Simulation summary

Compound  Symmetry  Functional  Remark  Lowest ω<sub>opt</sub>(Γ) (< 0 if imaginary) [cm^-1]
Ca1 Cu2 Se2  P-3m1  PET-OMAD-S (machine-learned potential)  -  55.70
Bi1 O1 Sc3  Pm-3m  DFT-PBEsol  -  131.3
MgZrNi  P-62m  SevenNet-l3i5 (machine-learned potential)  doubtful: it relaxed to a cell whose proportions differ from the given one's by over 8%  59.80
Ag1 F2 Na1  Pmma  SevenNet-0 (machine-learned potential)  -  43.63